Simulation summary

Compound & System & Theory & Remark & Isotropic ⁶⁹Ga hyperfine coupling [MHz] & Principal ⁶⁹Ga hyperfine value (smallest in size) [MHz] & Principal ⁶⁹Ga hyperfine value (middle in size) [MHz] & Principal ⁶⁹Ga hyperfine value (largest in size) [MHz] \\
\hline
melt-quenched amorphous InGaZnO$_4$ (quench rate 3 K/ps) & Ga atom (neighbours O at 1.83, 1.84, 1.86 and 1.88 Å; nearest metal Zn at 2.99 Å; 3.95 Å from the defect) at an O vacancy (charge +1; the missing O was bonded to 2 Ga and 1 Zn; nearest metals Ga at 1.6 Å, Zn at 1.7 Å, Ga at 2.1 Å, Zn at 3.6 Å and Zn at 3.6 Å) & DFT (r2SCAN) & not checked against measurements; a learned potential made the glass; this method's Ga and In couplings were 30 to 70% too small in two measured radicals; the isotropic part lacks core polarization; this form is never the stable one in HSE06 & 39.0 & 36.3 & 36.7 & 44.1 \\
amorphous form of Ga$_2$O$_3$ & Ga atom (neighbours O at 1.86, 1.91, 1.91 and 1.92 Å; nearest metal Ga at 2.82 Å; 1.78 Å from the defect) at an O vacancy holding one H (charge 0; as H on metal; the missing O was bonded to 3 Ga; nearest metals Ga at 1.4 Å, Ga at 1.8 Å, Ga at 2.6 Å, Ga at 3.4 Å and Ga at 3.5 Å) & DFT (r2SCAN) & not checked against measurements; a learned potential made the glass; this method's Ga and In couplings were 30 to 70% too small in two measured radicals; the isotropic part lacks core polarization; this form is never the stable one in HSE06 & 340 & 308 & 317 & 396 \\